Computed values

Cr3ReO8 (01-11) (P-3m1) / r2SCAN meta-GGA / γ_surf 0.97 J m⁻²
FePd3Si2 (P2_1/m), double counting: fixed, bands: pbesol, kelvin: 600 / PBEsol+DMFT at 600 K with a fixed double counting / proportion of states on the magnetic ions at the poorer edge of the DMFT band gap, defined as 0 if the gap is absent or set by a broad band 0.00 %
Hf2NbO6 (P2_1/c) / r2SCAN meta-GGA (remark: the magnetic order is undecided) / magnetization M 0.11 μ_B/atom
Na4MgWO6 (010) (C2) / r²SCAN+rVV10 (remark: may be polar) / γ_surf 1.19 J m⁻²
L21 Co2ZnGe, double counting: fixed, kelvin: 600 / PBEsol+DMFT at 600 K with a fixed double counting / proportion of states on the magnetic ions at the poorer edge of the DMFT band gap, defined as 0 if the gap is absent or set by a broad band 0.00 %
GaV2O6 (Cm) / r²SCAN+U / stabilisation energy of spiral magnetic order with respect to the lowest-energy collinear order 0.0 meV per magnetic atom / fraction of the spin-twist energy cost canceled by competing exchange interactions 0.00 % / spin-spiral turn angle between the closest neighbors that turn, measured from collinear alignment 0.00 degrees / spin-spiral rotation angle per unit length 0 ° per nm
GaRuO4 (P-42_1m) / HSE06 hybrid DFT / formation enthalpy -1.30 eV/atom
BaYNiO4 (P2_1/c) / r²SCAN+U / calculated direct band gap 1.75 eV
Sc2Sn3N4 (P2_1/m) / r²SCAN+rVV10 / atomic volume 15.1 Å³ per atom
Ti5Fe2C5Sb (P4/mmm) / DFT (PBEsol) / formation enthalpy -0.65 eV/atom
Sc2CrMoN5 (C2/m) / r2SCAN meta-GGA / formation enthalpy -1.21 eV/atom
HgMnS2 (Pna2_1), transition: Néel / HSE06 fit to orders, Monte Carlo / Néel temperature TN from a fit to HSE06 energies of magnetic orderings 193 K
La2ZnO4 (Cmce) / the learned potential PET-MAD, at its own relaxed structure and not DFT's / mean atomic volume of the MLFF-optimized structure 13.96 Å³ per atom / MLIP formation energy (MLIP-relaxed structures) -3.043 eV/atom / energy relative to competing phases from a machine-learning potential at its own optimized geometries 67 meV per atom
L12 TiNi3 (Pm-3m) / r²SCAN, harmonic / minimum optical phonon frequency at q = 0 (r2SCAN, imaginary given as negative) 205 cm^-1 / frequency of the top phonon branch at Γ at the r2SCAN level, ignoring LO-TO splitting 279 cm^-1 / lowest cell-doubling phonon frequency (r2SCAN, negative if imaginary) 136 cm^-1 / largest-magnitude imaginary frequency in the r2SCAN phonon spectrum (shown as negative, 0 if none) 0 cm^-1 / maximum phonon wavenumber at the r2SCAN level 293 cm^-1 / mode-averaged phonon frequency ω_avg from the r2SCAN meta-GGA 212 cm^-1
Mg4Co4MnAl4Ge3O24 (R-3) / r2SCAN meta-GGA / ρ 5.09 g/cc / decomposition energy ΔEd (compound minus competing phases) 70 meV per atom / cohesive energy per atom 5.36 eV/atom
LiSrCuGeSe4 (I-4) / r2SCAN meta-GGA / electronic dielectric permittivity εel (r2SCAN meta-GGA) 6.83
Ag4CoS3 (P21/c) / r²SCAN+rVV10 / formation enthalpy -0.17 eV/atom
TcSiO4 (Cmmm) / r2SCAN meta-GGA / magnetization M 0.00 μ_B/atom
Fe2GeO5 (110) (P2/m) / r2SCAN meta-GGA (remark: may be polar) / γ_surf 1.05 J m⁻²
Li3AlF6 (Pm-3n) / r²SCAN0 / formation enthalpy -3.52 eV/atom; vs experiment: Li3AlF6 (B): formation enthalpy -808.7 kcal/mol (298 K)
CuVO2 (C2/m) / r²SCAN+U / ρ 5.36 g/cc / decomposition energy ΔEd (compound minus competing phases) 36 meV per atom
MnRuCu3As (P2_1/m) / r2SCAN meta-GGA / atomic volume 13.7 Å³ per atom
Be13Si2P6 (I-43m) / HSE06 hybrid DFT / calculated energy gap 0.96 eV
CuNiFeS4 (C2/m) / r²SCAN+rVV10 / largest site-resolved magnetic moment 3.31 Bohr magnetons / volume magnetization μ0M 0.01 T / abs((N_↑ − N_↓)/(N_↑ + N_↓)) at EF 18 % / energy advantage of parallel spin alignment over the best alternative arrangement -82.9 meV per magnetic atom
Ti9PbSi2C6 (R3m) / r2SCAN meta-GGA / formation enthalpy -0.88 eV/atom
Ni2O2·H2O (P-1) / r²SCAN+U+rVV10 / magnetization M 0.00 μ_B/atom
Be4SiN4 (Pmma) / r2SCAN meta-GGA / ρ 3.02 g/cc / decomposition energy ΔEd (compound minus competing phases) 41 meV per atom / cohesive energy per atom 5.59 eV/atom
Si2O3F2 (P321) / r2SCAN meta-GGA / formation enthalpy -3.16 eV/atom
Fe2Pd3 (Cmcm) / r²SCAN with spin-orbit coupling in second variation / r2SCAN orbital moment on the atom with the largest magnetic moment 0.053 Bohr magnetons
Cs4SiTe4 (110) (P-43m) / r²SCAN+rVV10 / γ_surf 0.16 J m⁻²
Cu3Sn2O5 (Cmc21) / r²SCAN+rVV10 / ρ 7.25 g/cc / decomposition energy ΔEd (compound minus competing phases) 112 meV per atom / cohesive energy per atom 4.58 eV/atom / Fermi-level density of states 0.07 per eV per atom
RuSiO4 (Cmcm) / r2SCAN meta-GGA / atomic volume 11.0 Å³ per atom